First-principles data

1. KCu7Mn4Ge4Se16 (P1): HSE06 hybrid DFT theoretical band gap 1.33 eV